DFT results

r²SCAN+rVV10 run on Be10 Ge3 Te16 [#218] finished: E_form = -0.31 eV atom⁻¹
r2SCAN meta-GGA run on Au15 Cu2 In2 Nb1(21-1) [#12] finished: surface energy per unit area = 0.94 J m-2
r2SCAN meta-GGA run on BeWO4 [F-43m], (110) surface finished: IP = 8.72 eV
r2SCAN meta-GGA run on Co18Au20Ge3 [P3], (0001) surface finished: ΔE_C* (r2SCAN) = 4.16 eV, E_ads of CH3 (r2SCAN) = 0.97 eV, r²SCAN adsorption energy difference ΔE_C − ΔE_CH3 = 3.19 eV
r²SCAN+rVV10 run on O4 Tl2 W1(01-1) [#2] finished: IP = 5.34 eV
r²SCAN+rVV10 run on Na5InC12(BH4)2 [P21/m] finished: cell volume per atom = 11.6 Å³/atom
r2SCAN meta-GGA run on Ga18 Lu17 O54 Tl1 [#156] finished: cell volume per atom = 11.9 Å³/atom
the study of adsorption in BEEF-vdW (on RPBE's structures) run on Mo8 Nb4 Pd7 S16 Se8(0001) [#160], slab: large finished: BEEF-vdW error estimate for E_ads(O) = 0.06 eV, σ(E_ads) of OOH from the BEEF-vdW ensemble = 0.31 eV, σ_BEEF-vdW(ΔE_ads(O) − ΔE_ads(OOH)) = 0.29 eV
r2SCAN meta-GGA run on Cs1 Ge1 Rh1 S3 Se1(0001) [#148] finished: IP = 4.23 eV
r2SCAN meta-GGA run on Nb10 Ni1 Si5 [#97] finished: E_form = -0.61 eV atom⁻¹
r²SCAN+rVV10 run on Nb2 Se4 Sr1 [#11] finished: cell volume per atom = 24.4 Å³/atom
r2SCAN meta-GGA run on Ge1 Pt1 Sn1 [#4] finished: density = 10.27 g/cm3, energy relative to the most stable decomposition products = 51 meV atom⁻¹, cohesive energy = 4.63 eV atom⁻¹, D(EF) = 0.39 per eV per atom
DFT (PBEsol) run on Ba1 Pt1 Si1(201) [#198] finished: E_vac − EF = 3.23 eV
r2SCAN meta-GGA run on La1 Mg2 Ru1(023) [#63] finished: surface energy per unit area = 0.77 J m-2
r²SCAN+rVV10 run on BaCHF2 [#147] finished: cell volume per atom = 14.4 Å³/atom
r2SCAN meta-GGA run on Y6Ge4SiTe [Cmcm] finished: bulk modulus K = 76 GPa